When stannite Ag2CdSnS4 is calculated with r²SCAN + spin-orbit coupling (remark: The undoped crystal's own electrons and holes change the coefficient by 10 μV/K or more up to 10¹⁸ per cm³ at 600 K and up to 10¹⁹ at 900 K, and the second set's often at heavier doping and lower temperature too. Those values, of which some even have their sign reversed, hang on the gap, and on giving electrons and holes the same relaxation time. r2SCAN usually makes a gap too narrow. HSE06 gives these bands a gap of 1.31 eV), the intrinsic carrier concentration at 600 K is 5.4e+16 per cm³ and the intrinsic carrier concentration at 900 K is 9.2e+17 per cm³.
When p-type conduction in potassium triselenide (No. 36) is calculated with r²SCAN + spin-orbit coupling (remark: The undoped crystal's own electrons and holes change the coefficient by 10 μV/K or more up to 10¹⁹ per cm³ at 900 K, and the second set's often at heavier doping and lower temperature too. Those values, of which some even have their sign reversed, hang on the gap, and on giving electrons and holes the same relaxation time. r2SCAN usually makes a gap too narrow. HSE06 gives these bands a gap of 1.49 eV), the 600 K Seebeck coefficient when doped to 1e+18 carriers per cubic centimeter is 711 μV/K, the 600 K Seebeck coefficient when doped to 1e+19 carriers per cubic centimeter is 518 μV/K, the 600 K Seebeck coefficient when doped to 1e+20 carriers per cubic centimeter is 321 μV/K and the 600 K Seebeck coefficient when doped to 1e+21 carriers per cubic centimeter is 132 μV/K.
We ran r²SCAN+U and HSE06 on NaYNiWO6 (No. 4) and found that its highest polar LO phonon frequency is 893 1/cm.
When lanthanum tungsten nitride (No. 161) (at 600 K) is calculated with r²SCAN, the ω at 50% κph accumulation is 84 1/cm and the ω at 90% κph accumulation is 387 1/cm.
When Ba2MgSe3 (Pnma) (at 600 K) is calculated with r²SCAN+rVV10, the frequency at which the normalised accumulated lattice thermal conductivity for 100 nm crystallites reaches 50% is 44 1/cm and the frequency at which the normalised accumulated lattice thermal conductivity for 100 nm crystallites reaches 90% is 102 1/cm.
We ran r²SCAN+rVV10 on Ag2TeSe2S (No. 9) and found that its silver phonon band centre is 69 1/cm, its tellurium phonon band centre is 118 1/cm, its selenium phonon band centre is 124 1/cm and its sulfur phonon band centre is 215 1/cm.
When Zn2MnSbO6 (P1) is calculated with r²SCAN+U, the √⟨u²⟩ per Cartesian component for Zn at 0 K is 0.043 angstrom, the √⟨u²⟩ per Cartesian component for Mn at 0 K is 0.038 angstrom, the √⟨u²⟩ per Cartesian component for Sb at 0 K is 0.029 angstrom and the √⟨u²⟩ per Cartesian component for O at 0 K is 0.054 angstrom.
When holes in Ca4Nb2O9 (P21/c) is calculated with HSE06 + spin-orbit coupling (remark: The holes are so heavy that they may hop rather than move in bands, which the calculation assumes), the 600 K Seebeck coefficient when doped to 1e+18 carriers per cubic centimeter is 809 μV/K, the 600 K Seebeck coefficient when doped to 1e+19 carriers per cubic centimeter is 610 μV/K, the 600 K Seebeck coefficient when doped to 1e+20 carriers per cubic centimeter is 412 μV/K and the 600 K Seebeck coefficient when doped to 1e+21 carriers per cubic centimeter is 215 μV/K.